Calculated properties

Ba2InGaO5 (Imma), indium on the gallium site (InGa) by r2SCAN with HSE06 band edges → N_unpaired (q = +1) 1, N_unpaired (q = 0) 0.00
AgScS2 (P-3m1), phosphorus-for-sulfur substitution (PS) by r2SCAN with HSE06 band edges → N_unpaired (q = +2) 3, N_unpaired (q = +1) 2, N_unpaired (q = 0) 1, N_unpaired (q = -1) 0.00